According to HSE06, PbZnSe2 (R3m, rhombohedral) has a calculated VBM–CBM gap of 1.26 eV.
At the HSE06 level, Pb4MgS3Se2 (I4mm, tetragonal) (in the Pb4CdS3Se2 lattice) shows a calculated VBM–CBM gap of 1.25 eV.